Calculated properties

ZrCl [No. 166], ultrathin sheet, 3 layers thick; r2SCAN; workfunction 3.78 eV